Calculated properties

* rhombohedral YIn$_2$Te$_4$ (R$\bar{3}$m): DFT-r2SCAN calculated density 5.34 g/cm³, formation energy ΔE$_{cp}$ relative to the most competing phases 92 meV per atom, cohesion energy 3.39 eV atom⁻¹, N(E$_F$) 0.52 per eV per atom
* trigonal Hf$_{36}$CuSn$_{18}$P$_{17}$ (P$\bar{3}$m1): DFT-r2SCAN calculated density 10.30 g/cm³, formation energy ΔE$_{cp}$ relative to the most competing phases 73 meV per atom, cohesion energy 5.70 eV atom⁻¹, N(E$_F$) 0.62 per eV per atom
* tetragonal NiCuZn$_2$ (P4/mmm): DFT-r2SCAN calculated density 8.73 g/cm³, formation energy ΔE$_{cp}$ relative to the most competing phases 9 meV per atom, cohesion energy 3.05 eV atom⁻¹, N(E$_F$) 0.40 per eV per atom
* cubic Y$_4$As$_3$ (I$\bar{4}$3d): revTPSS calculated density 5.94 g/cm³, N(E$_F$) 0.96 per eV per atom
* hexagonal close-packed Tm, non-spin-polarized: r²SCAN+rVV10 calculated density 9.43 g/cm³, N(E$_F$) 1.572 per eV per atom [experiment: Tm (hcp, P63/mmc): density 9.32 g/cm³ (298 K)]
* orthorhombic Mn$_2$Ni$_5$Ge (Pbam): DFT-r2SCAN calculated density 8.50 g/cm³, formation energy ΔE$_{cp}$ relative to the most competing phases -1 meV per atom, cohesion energy 4.47 eV atom⁻¹, N(E$_F$) 0.37 per eV per atom
* orthorhombic ScTe$_2$S (Cmcm): r²SCAN+D4 calculated density 5.44 g/cm³, formation energy ΔE$_{cp}$ relative to the most competing phases 271 meV per atom, N(E$_F$) 0.16 per eV per atom
* rhombohedral ZnCN$_2$ (R$\bar{3}$m): DFT-r2SCAN calculated density 4.13 g/cm³, formation energy ΔE$_{cp}$ relative to the most competing phases 52 meV per atom, cohesion energy 4.75 eV atom⁻¹
* rhombohedral Tl$_2$O (R$\bar{3}$m): optB86b-vdW calculated density 10.13 g/cm³, formation energy ΔE$_{cp}$ relative to the most competing phases -85 meV per atom [experiment: density 10.36 g/cm³ (rhombohedral)]
* monoclinic Sr$_2$CrO$_5$ (C2/m): r²SCAN+U calculated density 3.95 g/cm³, formation energy ΔE$_{cp}$ relative to the most competing phases 61 meV per atom
* Zr16PdAs15 (Im-3m): DFT-r2SCAN calculated density 6.87 g/cm³, formation energy ΔE$_{cp}$ relative to the most competing phases 64 meV per atom, cohesion energy 5.55 eV atom⁻¹, N(E$_F$) 0.43 per eV per atom
* monoclinic SnNbO$_4$ (Cm): DFT-r2SCAN calculated density 5.76 g/cm³, formation energy ΔE$_{cp}$ relative to the most competing phases 103 meV per atom, cohesion energy 5.81 eV atom⁻¹
* hexagonal UPtAl (P$\bar{6}$2m): DFT-r2SCAN calculated density 12.80 g/cm³, formation energy ΔE$_{cp}$ relative to the most competing phases -87 meV per atom, cohesion energy 5.79 eV atom⁻¹, N(E$_F$) 0.57 per eV per atom
* hexagonal AuGaO$_2$ (P6$_3$/mmc): DFT-r2SCAN calculated density 10.27 g/cm³, formation energy ΔE$_{cp}$ relative to the most competing phases -3 meV per atom, cohesion energy 4.28 eV atom⁻¹
* monoclinic AuAlTeS (Cc): r²SCAN+rVV10 calculated density 6.34 g/cm³, formation energy ΔE$_{cp}$ relative to the most competing phases 130 meV per atom, cohesion energy 3.81 eV atom⁻¹
* Cu2GeTe3 (Imm2): r²SCAN+rVV10 calculated density 6.11 g/cm³, formation energy ΔE$_{cp}$ relative to the most competing phases 15 meV per atom, cohesion energy 3.40 eV atom⁻¹, N(E$_F$) 0.16 per eV per atom [experiment: Cu2GeTe3 (phase not stated): density 5.92 g/cm³]